H-containing amorphous SiBCN (8 at.% H, simulated as Si28B24N54C8H10), one NH3 molecule, most stable site in a single supercell, center 1.83 Å from the nearest unperturbed host atom, shortest guest–host distance d(N–Si) = 1.88 Å, static
functional: r2SCAN+rVV10
remark: the glass is a bond-switching model; bonds of the glass change; for the intact gas, which may also react with the glass; counted from a lower form of the glass
highest harmonic vibrational wavenumber of the guest in the rigid glass: 3460 cm-1
2nd highest guest harmonic frequency in the frozen-host approximation: 3390 cm-1
3rd largest harmonic wavenumber of the guest species with the host immobilized: 2960 cm-1
4th highest harmonic vibrational wavenumber of the guest in the rigid glass: 1630 cm-1
5th highest harmonic vibrational wavenumber of the guest in the rigid glass: 1580 cm-1
6th highest harmonic vibrational wavenumber of the guest in the rigid glass: 1340 cm-1

hydrogenated amorphous silicon carbide (a-SiC:H, 42 at.% H, Si40C44H60 cell), one N2 molecule, activated complex at the bottleneck of one simulation box, ring composition Si12C12, nearest atom of the unperturbed glass 1.37 Å from the center, minimum guest–host separation r(N···H) = 2.19 Å
functional: r2SCAN+rVV10
remark: the glass is a bond-switching model
highest harmonic vibrational wavenumber of the guest in the rigid glass: 2430 cm-1
2nd highest guest harmonic frequency in the frozen-host approximation: 310 cm-1
3rd largest harmonic wavenumber of the guest species with the host immobilized: 250 cm-1
4th highest harmonic vibrational wavenumber of the guest in the rigid glass: 210 cm-1
5th highest harmonic vibrational wavenumber of the guest in the rigid glass: 190 cm-1

H-containing amorphous SiOCN (11 at.% H, simulated as Si40O40N18C10H14), one triplet O2 molecule, at one cell's bottleneck, in a ring of 11 Si, 1 C, 3 N and 7 O atoms, centred 2.2 Å from the nearest atom of the undisturbed glass, closest contact O to H 2.36 Å, at the transition state
functional: r2SCAN+rVV10
remark: the glass is a bond-switching model; the search can miss sites where the gas takes an electron or reacts
highest harmonic vibrational wavenumber of the guest in the rigid glass: 1620 cm-1
2nd highest guest harmonic frequency in the frozen-host approximation: 170 cm-1
3rd largest harmonic wavenumber of the guest species with the host immobilized: 150 cm-1
4th highest harmonic vibrational wavenumber of the guest in the rigid glass: 140 cm-1
5th highest harmonic vibrational wavenumber of the guest in the rigid glass: 120 cm-1

porous organosilica glass (SiCOH) with Me/Si = 2/3 (simulation cell: Si27C18O45H54), one CO molecule, single-cell bottleneck, center-to-nearest-atom distance 2.93 Å in the pristine glass, closest approach 2.85 Å between C and H, evaluated at the transition state
functional: r2SCAN+rVV10
remark: the glass is a bond-switching model; what the saddle joins is unconfirmed; a lower path may be missing; the top is approximate, as no saddle converged
highest harmonic vibrational wavenumber of the guest in the rigid glass: 2190 cm-1
2nd highest guest harmonic frequency in the frozen-host approximation: 90 cm-1
3rd largest harmonic wavenumber of the guest species with the host immobilized: 70 cm-1
4th highest harmonic vibrational wavenumber of the guest in the rigid glass: 30 cm-1